crystal	space group	method	remark	maximum zone-center phonon frequency (no LO-TO splitting) [cm^-1]
marcasite-type FeSe2	Pnnm	DFT-PBEsol	without LO-TO splitting	327